At the LAK on r2SCAN geometries level, an O atom (neighbours Ga at 1.86 Å (which has 4 O), In at 2.08 Å (5 O), Zn at 2.24 Å (6 O), In at 2.30 Å (4 O); 3.53 Å from the defect) at an O vacancy holding one H (charge -1; as H on metal; the missing O was bonded to 2 In, 1 Ga and 1 Zn; nearest metals In at 1.9 Å, Ga at 1.9 Å, Zn at 2.0 Å, In at 2.7 Å and Ga at 3.6 Å) in melt-quenched amorphous InGaZnO₄ (quench rate 270 K/ps) (remark: such values missed their lab check; a learned potential made the glass; it may ionize in a larger cell; metals trap two of the electrons, and in HSE06 such forms are almost never as stable as charge +1) shows a ¹⁷O quadrupole coupling C_Q (eQV_zz/h) of -2.87 MHz and a η (EFG) of 0.32.
At the HSE06 on r2SCAN geometries level, an O atom (bonded to 3 In and 1 Zn; 3.40 Å from the defect) at interstitial H (charge -1; as a hydroxyl; nearest metals Zn at 2.4 Å, Zn at 2.5 Å, Zn at 2.5 Å, Ga at 2.7 Å and In at 2.8 Å) in amorphous 5:1:6 indium-gallium-zinc oxide (remark: such values missed their lab check; a learned potential made the glass; it may ionize in a larger cell; metals trap two of the electrons, and in HSE06 such forms are almost never as stable as charge +1; includes a lasting rearrangement of the glass) shows a ¹⁷O quadrupole coupling C_Q (eQV_zz/h) of 3.03 MHz.
According to LAK on r2SCAN geometries, an O atom (bonded to 1 In, 1 Ga and 2 Zn; 3.80 Å from the defect) at interstitial H (charge +1; as a hydroxyl; nearest metals Ga at 2.4 Å, Zn at 2.5 Å, In at 2.5 Å, Zn at 2.7 Å and In at 2.7 Å) in amorphous 4:2:3 indium-gallium-zinc oxide (remark: such values missed their lab check; a learned potential made the glass) has a ¹⁷O quadrupole coupling C_Q (eQV_zz/h) of 2.52 MHz.
At the r²SCAN level, an O atom (bonded to 3 In at 1.99 to 2.16 Å) in amorphous 10:1:1 indium-gallium-zinc oxide (pristine, quenched model 4) (remark: such values missed their lab check; a learned potential made the glass; the sign means little, as η is near 1) shows a ¹⁷O quadrupole coupling C_Q (eQV_zz/h) of 4.32 MHz and a η (EFG) of 0.93.
According to r²SCAN, an O atom (bonded to 2 Ga and 1 Zn at 1.85 to 1.91 Å) in amorphous In-Ga-Zn oxide (In:Ga:Zn = 1:2:1) (defect-free, quenched sample 4) (remark: such values missed their lab check; a learned potential made the glass) has a ¹⁷O quadrupole coupling C_Q (eQV_zz/h) of 5.90 MHz and a η (EFG) of 0.24.